Computed values

At the DFT (PBEsol) level, the YBiO3(10-11) surface in #148 (9.8 Å slab) shows a surface formation energy of 0.84 J/m².
According to r2SCAN meta-GGA, the V4AgS8(001) surface in #119 (4.8 Å slab) (remark: doubtful: the reference from which the result counts may be unsound) has a surface formation energy of 0.11 J/m².
At the vdW-DF3-opt1 level, the ordered YTe0.5Se0.5(110) surface in #99 (8.7 Å slab) (remark: doubtful: it includes the strain energy of another functional's geometry) shows a surface formation energy of 0.59 J/m².
At the HSE06 hybrid DFT level, the Sr2PdCuAs4(110) surface in #38 (7.9 Å slab) (remark: doubtful: it includes the strain energy of another functional's geometry) shows a surface formation energy of 0.67 J/m².
At the DFT (PBEsol) level, the RuNi4Al5(100) surface in #12 (17.8 Å slab) shows a surface formation energy of 2.13 J/m².
According to DFT-LDA, the (11-20) surface of Pd2CuAl3 in P-3m1 (4.3 Å film) (remark: doubtful: it includes the strain energy of another functional's geometry) has a surface formation energy of 1.47 J/m².
According to MACE-MPA-0 (machine-learned potential), the (001) surface of K2NiF4-type Ca2SiO4 in I4/mmm (5.8 Å film) has a surface formation energy of 0.76 J/m².
According to TM, the Ir2Si(010) surface in #62 (8.0 Å slab) (remark: doubtful: it includes the strain energy of another functional's geometry) has a surface formation energy of 2.84 J/m².
According to DFT (PBEsol), the Co5Si(101) surface in #123 (7.4 Å slab) has a surface formation energy of 2.65 J/m².
At the PET-OMat-S (machine-learned potential) level, the ordered CdSe0.4Te0.6(100) surface in #44 (6.7 Å slab) shows a surface formation energy of 0.23 J/m².
At the HSE06 hybrid DFT level, the W3Si4(100) surface in #139 (6.3 Å slab) (remark: doubtful: it includes the strain energy of another functional's geometry) shows a surface formation energy of 3.22 J/m².
At the DFT (PBEsol) level, the ordered In0.25Al0.75P0.75As0.25(010) surface in #8 (6.0 Å slab) shows a surface formation energy of 0.91 J/m².
According to HSE06 hybrid DFT, the (010) surface of Pd3Te2 in Ibam (10.9 Å film) (remark: doubtful: it includes the strain energy of another functional's geometry) has a surface formation energy of 0.37 J/m².
At the r2SCAN+SOC level, the V8Ru(101) surface in #139 (11.2 Å slab) (remark: doubtful: it includes the strain energy of another functional's geometry) shows a surface formation energy of 2.98 J/m².
At the r2SCAN meta-GGA level, the ordered Mg0.5Zn2.5Hf2(110) surface in #123 (4.6 Å slab) shows a surface formation energy of 1.66 J/m².
According to PET-OMAD-S (machine-learned potential), the (100) surface of Sc2In3 in P4/m (10.6 Å film) has a surface formation energy of 1.08 J/m².
At the HSE06 hybrid DFT level, the (010) surface of CaAg3Ga3 in P21/m (4.4 Å film) (remark: doubtful: it includes the strain energy of another functional's geometry) shows a surface formation energy of 0.75 J/m².
According to PET-OMat-S (machine-learned potential), the TiPtAu(101) surface in #129 (9.3 Å slab) has a surface formation energy of 1.87 J/m².
At the HSE03 level, the (100) surface of SrMgPtGa2 in Imm2 (6.5 Å film) (remark: doubtful: it includes the strain energy of another functional's geometry) shows a surface formation energy of 0.94 J/m².
According to HSE06 hybrid DFT, the (010) surface of PtPdIn in C2/m (4.1 Å film) (remark: doubtful: it includes the strain energy of another functional's geometry) has a surface formation energy of 1.43 J/m².
At the DFT-LDA level, the L10 PdCd(110) surface (10.6 Å slab) (remark: doubtful: it includes the strain energy of another functional's geometry) shows a surface formation energy of 1.49 J/m².
At the r2SCAN+D4 level, the LaPTe(010) surface in #62 (6.0 Å slab) shows a surface formation energy of 1.02 J/m².
At the DFT (PBEsol) level, the Pd5Zn2Al(100) surface in #139 (8.0 Å slab) shows a surface formation energy of 1.68 J/m².
According to r2SCAN meta-GGA, the Ni3Sn(10-10) surface in #194 (13.6 Å slab) has a surface formation energy of 1.46 J/m².